Simulation summary

Calculations on RuCp2 adsorbed on hydroxylated monoclinic HfO2(001), with 7.6 bridging OH per nm² (undissociated, 0.95 molecules/nm²) with HSE06-D3//r2SCAN+rVV10 (remark: not checked against measurements) yield an E_ads (negative for stable adsorption) of -0.88 eV. With rev-vdW-DF2, we obtain for the dissociation of adsorbed BH2Cl into adsorbed BHCl and H on Mo(110) (remark: not checked against measurements) a ΔE_rxn (species adsorbed separately) of -0.01 eV. With RPBE//rev-vdW-DF2, we obtain for SiICH3* → CH3* + SiI* on Si-terminated tetragonal WSi2(112) (remark: not checked against measurements) a ΔE_rxn (species adsorbed separately) of -0.32 eV. With rev-vdW-DF2, we obtain for the dissociation of adsorbed CH3C(CH2)NC into adsorbed CH3C(CH)NC and H on Ni(111) (remark: not checked against measurements) a ΔE_rxn (species adsorbed separately) of -0.11 eV. With RPBE, we obtain for a 5-atom Ir cluster on clean beta-phase Mo2N(001) (unreacted on the surface) (remark: the same calculation in r2SCAN+rVV10 missed its lab check; rests on an intact structure that is metastable against reacting with the surface) an energy of the heaped or upright form less the flat-lying form of 0.11 eV. With r²SCAN, we obtain for HfO2 + 12.5 at.% Lu + 12.5 at.% Nb (cation basis), orthorhombic Pbca, antipolar (no applied stress, one SQS realization with cell contents Hf24Lu4Nb4O64) (remark: not checked against measurements) a min(a_pc, b_pc, c_pc) of 5.011 Å, an intermediate edge length of the pseudocubic cell of 5.074 Å and a long-axis lattice parameter of the pseudocubic cell of 5.233 Å. Calculations on gaseous HfOI2 (name: diiodooxohafnium) with ωB97M-V//ωB97X-D3(BJ) yield a cation relaxation energy (E_relaxed − E_neutral geometry) of -0.69 eV and a change in anion energy upon geometry optimization from the neutral structure of -0.13 eV. Calculations on a same-plane sulfur divacancy in freestanding single-layer SnS with the puckered structure with r2SCAN+rVV10 (remark: the same atoms are lower as another defect; not checked against measurements) yield an association energy (energy released on pairing) for neutral pair from neutral constituents of 0.33 eV. Calculations on an isolated pair of neutral C and Sn atoms (lowest electronic state found, spin-unrestricted) with scalar-relativistic r2SCAN yield a ⟨S²⟩(R = 0.45 Å) of 0.00, a ⟨S²⟩(R = 0.5 Å) of 0.00, a ⟨S²⟩(R = 0.6 Å) of 0.00, a ⟨S²⟩(R = 0.7 Å) of 0.00, a ⟨S²⟩(R = 0.8 Å) of 0.00 and a ⟨S²⟩(R = 0.9 Å) of 0.00. With r²SCAN, we obtain for an O atom (of a hydroxyl; neighbours Ga at 1.97 Å (which has 4 O), In at 2.24 Å (5 O), Zn at 2.31 Å (5 O); H at 0.966 Å; 0.97 Å from the defect) at interstitial H (charge +1; as a hydroxyl; nearest metals Ga at 2.4 Å, In at 2.6 Å, Zn at 2.8 Å, Ga at 3.2 Å and Zn at 3.3 Å) in a-InGaZnO4 (low density, 4.75 g/cc) (remark: such values missed their lab check; a learned potential made the glass) an electric quadrupole coupling constant C_Q of the O-17 nucleus of -7.16 MHz and an EFG asymmetry parameter η of 0.61. With HSE06 on r2SCAN geometries, we obtain for a Zn atom (bonded to 4 O; 3.42 Å from the defect) at an O vacancy holding one H (charge -1; as H on metal; the missing O was bonded to 2 In and 2 Ga; nearest metals In at 1.5 Å, Zn at 1.7 Å, In at 2.3 Å, Ga at 2.8 Å and Ga at 3.7 Å) in amorphous In-Ga-Zn oxide (In:Ga:Zn = 4:2:3) (remark: such values missed their lab check; a learned potential made the glass; metals trap two of the electrons, and in HSE06 such forms are almost never as stable as charge +1) a ⁶⁷Zn quadrupole coupling C_Q (eQV_zz/h) of -26.2 MHz. Calculations on the gas-phase reaction CaI2 → CaI + I with ωB97M-V//PBE0-D3(BJ) (remark: not checked against measurements) yield a bond dissociation enthalpy at 298 K of 353.2 kJ mol⁻¹, a G(products) − G(reactants) at 298 K and 1 bar of 317 kJ mol⁻¹, a G(products) − G(reactants) at 500 K and 1 bar of 290 kJ mol⁻¹ and a G(products) − G(reactants) at 700 K and 1 bar of 263 kJ mol⁻¹.